First-principles data

## ScHO2 in Cmc21, sheet, 1 layer
rev-vdW-DF2 results
direction-averaged hole mass m_h (harmonic mean): 0.783 m₀